Simulation summary

Compound	Symmetry	Theory	Remark	Mixing enthalpy with respect to F-43m CuBr and F-43m CuCl [meV per atom]
ordered CuBr0.5Cl0.5	P-4m2, No. 115	r²SCAN	doubtful: it includes the strain energy of another functional's geometry	3.361